Computed values

Task: estimate the r²SCAN result for CaLaAl2 [Amm2].
Answer: average volume per atom 29.4 Å^3/atom

Q: What does r²SCAN give for La2NiPtO6 [R-3]?
A: The largest site-resolved magnetic moment is 1.57 Bohr magnetons, the saturation magnetization is 0.00 T and the E(lowest non-FM order) − E(FM) is -12 meV per magnetic atom.

Q: What does PBEsol+DMFT at 600 K give for MnGeO₃ ilmenite (double counting: following, kelvin: 600)?
A: The smaller of the magnetic-ion shares of the valence and conduction band edge states in DMFT, taken as 0 when no gap exists or a wide band sets it is 0.0 %.

Task: estimate the HSE result for SnCu₂Cs₂Se₄ [No. 8].
Answer: mass per unit volume 4.78 g cm⁻³

Task: estimate the the Bethe-Salpeter equation (on r2SCAN's bands) result for K₂B₂S₃O₁₃ [No. 1] (gap: HSE06).
Answer: S1 exciton binding energy (BSE) 1.652 eV, energy of the first bright exciton relative to the lowest singlet exciton 881 meV, total oscillator strength density of the lowest-lying bright exciton 0.19 per nm³, first bright exciton's oscillator strength in its most strongly absorbed polarisation 0.6 per nm³ and singlet–triplet energy gap ΔEST 301.4 meV

Q: What does r2SCAN+U give for BaMn2O3 [Immm]?
A: The mass per unit volume is 5.75 g cm⁻³ and the E_compound − E_competing phases is -16 meV atom⁻¹.

Q: What does r²SCAN give for ScNaRb₂As₂O₆ [No. 164]?
A: The mass per unit volume is 4.22 g cm⁻³, the E_compound − E_competing phases is 45 meV atom⁻¹ and the cohesive energy (E_coh) is 4.56 eV atom⁻¹.

Task: estimate the r2SCAN+U result for NiSO₄ [No. 63].
Answer: mass per unit volume 4.00 g cm⁻³ and E_compound − E_competing phases -102 meV atom⁻¹
Measurements on it find a density of 4.01 g/cm³ (orthorhombic, 298 K).